Computed values

Within DFT (r2SCAN), Mg at the (20-21)[1-210] symmetric tilt grain boundary in hcp Ru (1.39 solute atoms per nm²) (remark: this method missed its lab check) is found to have a segregation energy at the most stable site, relative to the most stable site in bulk Ru (negative = bound) of -0.99 eV.